## Cu11Mg2BeInSn5Te20 (I-4), interstitial H
DFT (r2SCAN) results
H binding energy (one added atom): -0.98 eV
volume occupied by a single inserted H atom: 17.0 Å3
Δμ_tot of the cell upon incorporation of a single H atom: 0.00 μ_B